First-principles data

At the DFT (r2SCAN) level, LaIrGeP (P4/nmm, tetragonal) shows an absorptive part of the interband relative permittivity at 0.5 eV of 1.2, an absorptive part of the interband relative permittivity at 0.75 eV of 1.6, an absorptive part of the interband relative permittivity at 1 eV of 4.9, an absorptive part of the interband relative permittivity at 1.25 eV of 8.2, an absorptive part of the interband relative permittivity at 1.5 eV of 8.9 and an absorptive part of the interband relative permittivity at 2 eV of 10.

At the DFT (r2SCAN) level, CuTiS2 (R3m, rhombohedral) shows an absorptive part of the interband relative permittivity at 0.5 eV of 0.00, an absorptive part of the interband relative permittivity at 0.75 eV of 0.38, an absorptive part of the interband relative permittivity at 1 eV of 4.3, an absorptive part of the interband relative permittivity at 1.25 eV of 7.3, an absorptive part of the interband relative permittivity at 1.5 eV of 15 and an absorptive part of the interband relative permittivity at 2 eV of 12.

At the DFT (r2SCAN) level, Rh12Ir3Pt (P4/mmm) shows an absorptive part of the interband relative permittivity at 3 eV of 16 and an absorptive part of the interband relative permittivity at 5 eV of 3.8.

At the DFT (r2SCAN) level, Y4Ir2Cu (R-3m, rhombohedral) shows an absorptive part of the interband relative permittivity at 3 eV of 9.1 and an absorptive part of the interband relative permittivity at 5 eV of 11.

According to DFT (r2SCAN), Sr2Pd3AgGe4 (P-4m2, tetragonal) has an absorptive part of the interband relative permittivity at 0.5 eV of 71, an absorptive part of the interband relative permittivity at 0.75 eV of 45, an absorptive part of the interband relative permittivity at 1 eV of 33, an absorptive part of the interband relative permittivity at 1.25 eV of 23, an absorptive part of the interband relative permittivity at 1.5 eV of 18 and an absorptive part of the interband relative permittivity at 2 eV of 9.3.

According to DFT (r2SCAN), BaNiPdSb2 (I-4m2, tetragonal) has an absorptive part of the interband relative permittivity at 3 eV of 6.4 and an absorptive part of the interband relative permittivity at 5 eV of 8.2.

At the DFT (r2SCAN) level, FeNi2Au (Pmmm, orthorhombic) shows an absorptive part of the interband relative permittivity at 0.5 eV of 46, an absorptive part of the interband relative permittivity at 0.75 eV of 33, an absorptive part of the interband relative permittivity at 1 eV of 37, an absorptive part of the interband relative permittivity at 1.25 eV of 33, an absorptive part of the interband relative permittivity at 1.5 eV of 31 and an absorptive part of the interband relative permittivity at 2 eV of 24.

According to DFT (r2SCAN), LiMg2Ir (Fm-3m, cubic) has an absorptive part of the interband relative permittivity at 0.5 eV of 15, an absorptive part of the interband relative permittivity at 0.75 eV of 22, an absorptive part of the interband relative permittivity at 1 eV of 44, an absorptive part of the interband relative permittivity at 1.25 eV of 37, an absorptive part of the interband relative permittivity at 1.5 eV of 25 and an absorptive part of the interband relative permittivity at 2 eV of 17.

At the DFT (r2SCAN) level, Ta6WMo5 (Immm, orthorhombic) shows an absorptive part of the interband relative permittivity at 0.5 eV of 43, an absorptive part of the interband relative permittivity at 0.75 eV of 31, an absorptive part of the interband relative permittivity at 1 eV of 27, an absorptive part of the interband relative permittivity at 1.25 eV of 27, an absorptive part of the interband relative permittivity at 1.5 eV of 21 and an absorptive part of the interband relative permittivity at 2 eV of 15.

At the DFT (r2SCAN) level, ZrPtZn3 (P21/m) shows an absorptive part of the interband relative permittivity at 3 eV of 14 and an absorptive part of the interband relative permittivity at 5 eV of 9.7.

According to DFT (r2SCAN), Ta3W2Ir (P4/mmm, tetragonal) has an absorptive part of the interband relative permittivity at 0.5 eV of 56, an absorptive part of the interband relative permittivity at 0.75 eV of 62, an absorptive part of the interband relative permittivity at 1 eV of 61, an absorptive part of the interband relative permittivity at 1.25 eV of 45, an absorptive part of the interband relative permittivity at 1.5 eV of 39 and an absorptive part of the interband relative permittivity at 2 eV of 29.

According to DFT (r2SCAN), Mg2Ni (I4/mmm, tetragonal) has an absorptive part of the interband relative permittivity at 0.5 eV of 52, an absorptive part of the interband relative permittivity at 0.75 eV of 29, an absorptive part of the interband relative permittivity at 1 eV of 19, an absorptive part of the interband relative permittivity at 1.25 eV of 16, an absorptive part of the interband relative permittivity at 1.5 eV of 15 and an absorptive part of the interband relative permittivity at 2 eV of 17.

At the DFT (r2SCAN) level, MgGa3 (Pmm2, orthorhombic) shows an absorptive part of the interband relative permittivity at 0.5 eV of 91, an absorptive part of the interband relative permittivity at 0.75 eV of 102, an absorptive part of the interband relative permittivity at 1 eV of 99, an absorptive part of the interband relative permittivity at 1.25 eV of 56, an absorptive part of the interband relative permittivity at 1.5 eV of 40 and an absorptive part of the interband relative permittivity at 2 eV of 21.

At the DFT (r2SCAN) level, Zr5TaSi4 (P4/m, tetragonal) shows an absorptive part of the interband relative permittivity at 0.5 eV of 45, an absorptive part of the interband relative permittivity at 0.75 eV of 31, an absorptive part of the interband relative permittivity at 1 eV of 26, an absorptive part of the interband relative permittivity at 1.25 eV of 23, an absorptive part of the interband relative permittivity at 1.5 eV of 23 and an absorptive part of the interband relative permittivity at 2 eV of 18.

At the DFT (r2SCAN) level, Ba3ZnSi3 (Imm2, orthorhombic) shows an absorptive part of the interband relative permittivity at 3 eV of 12 and an absorptive part of the interband relative permittivity at 5 eV of 7.4.

According to DFT (r2SCAN), Ba2Au3Si (Pmm2, orthorhombic) has an absorptive part of the interband relative permittivity at 0.5 eV of 37, an absorptive part of the interband relative permittivity at 0.75 eV of 21, an absorptive part of the interband relative permittivity at 1 eV of 17, an absorptive part of the interband relative permittivity at 1.25 eV of 17, an absorptive part of the interband relative permittivity at 1.5 eV of 17 and an absorptive part of the interband relative permittivity at 2 eV of 15.

At the DFT (r2SCAN) level, Ca3Zn9Ga2 (Immm) shows an absorptive part of the interband relative permittivity at 3 eV of 9.5 and an absorptive part of the interband relative permittivity at 5 eV of 4.7.

According to r2SCAN+rVV10, Ba2Pd6BiSb (C2/m, monoclinic) has an absorptive part of the interband relative permittivity at 0.5 eV of 38, an absorptive part of the interband relative permittivity at 0.75 eV of 25, an absorptive part of the interband relative permittivity at 1 eV of 18, an absorptive part of the interband relative permittivity at 1.25 eV of 20, an absorptive part of the interband relative permittivity at 1.5 eV of 21 and an absorptive part of the interband relative permittivity at 2 eV of 15.

At the DFT (r2SCAN) level, V-phase Nb4Ni4Si7 shows an absorptive part of the interband relative permittivity at 3 eV of 14 and an absorptive part of the interband relative permittivity at 5 eV of 13.

According to DFT (r2SCAN), Ca3CuAl3Si2 (P-62m, hexagonal) has an absorptive part of the interband relative permittivity at 0.5 eV of 11, an absorptive part of the interband relative permittivity at 0.75 eV of 13, an absorptive part of the interband relative permittivity at 1 eV of 33, an absorptive part of the interband relative permittivity at 1.25 eV of 38, an absorptive part of the interband relative permittivity at 1.5 eV of 28 and an absorptive part of the interband relative permittivity at 2 eV of 27.

According to DFT (r2SCAN), Rh2HfGe (Cmcm, orthorhombic) has an absorptive part of the interband relative permittivity at 0.5 eV of 18, an absorptive part of the interband relative permittivity at 0.75 eV of 10, an absorptive part of the interband relative permittivity at 1 eV of 15, an absorptive part of the interband relative permittivity at 1.25 eV of 20, an absorptive part of the interband relative permittivity at 1.5 eV of 19 and an absorptive part of the interband relative permittivity at 2 eV of 16.

According to DFT (r2SCAN), NiPtP (P21/m, monoclinic) has an absorptive part of the interband relative permittivity at 3 eV of 12 and an absorptive part of the interband relative permittivity at 5 eV of 8.4.

According to DFT (r2SCAN), La2AuAl (P21/m, monoclinic) has an absorptive part of the interband relative permittivity at 3 eV of 7.5 and an absorptive part of the interband relative permittivity at 5 eV of 4.9.

At the DFT (r2SCAN) level, Ni3PtGa3Al (R3, rhombohedral) shows an absorptive part of the interband relative permittivity at 3 eV of 14 and an absorptive part of the interband relative permittivity at 5 eV of 11.

According to DFT (r2SCAN), SrNi4C2 (Cmmm, orthorhombic) has an absorptive part of the interband relative permittivity at 0.5 eV of 38, an absorptive part of the interband relative permittivity at 0.75 eV of 43, an absorptive part of the interband relative permittivity at 1 eV of 41, an absorptive part of the interband relative permittivity at 1.25 eV of 29, an absorptive part of the interband relative permittivity at 1.5 eV of 18 and an absorptive part of the interband relative permittivity at 2 eV of 13.

At the DFT (r2SCAN) level, RhNb4S8 (P63/mmc) shows an absorptive part of the interband relative permittivity at 3 eV of 12 and an absorptive part of the interband relative permittivity at 5 eV of 12.

At the DFT (r2SCAN) level, PdAu3Ga2 (C2/m) shows an absorptive part of the interband relative permittivity at 0.5 eV of 100, an absorptive part of the interband relative permittivity at 0.75 eV of 62, an absorptive part of the interband relative permittivity at 1 eV of 47, an absorptive part of the interband relative permittivity at 1.25 eV of 36, an absorptive part of the interband relative permittivity at 1.5 eV of 28 and an absorptive part of the interband relative permittivity at 2 eV of 16.

At the DFT (r2SCAN) level, Zr4CuAs (P4/mcc, tetragonal) shows an absorptive part of the interband relative permittivity at 0.5 eV of 70, an absorptive part of the interband relative permittivity at 0.75 eV of 61, an absorptive part of the interband relative permittivity at 1 eV of 44, an absorptive part of the interband relative permittivity at 1.25 eV of 31, an absorptive part of the interband relative permittivity at 1.5 eV of 25 and an absorptive part of the interband relative permittivity at 2 eV of 23.

According to DFT (r2SCAN), Sr2Ag2Al3 (C2/m) has an absorptive part of the interband relative permittivity at 3 eV of 9.7 and an absorptive part of the interband relative permittivity at 5 eV of 3.6.

At the r2SCAN+rVV10 level, BaAg2AlTe4 (I-42m, tetragonal) shows an absorptive part of the interband relative permittivity at 0.5 eV of 12, an absorptive part of the interband relative permittivity at 0.75 eV of 8.6, an absorptive part of the interband relative permittivity at 1 eV of 4.4, an absorptive part of the interband relative permittivity at 1.25 eV of 3.0, an absorptive part of the interband relative permittivity at 1.5 eV of 2.9 and an absorptive part of the interband relative permittivity at 2 eV of 2.6.

According to DFT (r2SCAN), Ba3Zn2Ge4 (C2/m, monoclinic) has an absorptive part of the interband relative permittivity at 3 eV of 12 and an absorptive part of the interband relative permittivity at 5 eV of 7.4.

At the DFT (r2SCAN) level, Nb2Mn3Si (P63/mmc, hexagonal) shows an absorptive part of the interband relative permittivity at 3 eV of 18 and an absorptive part of the interband relative permittivity at 5 eV of 11.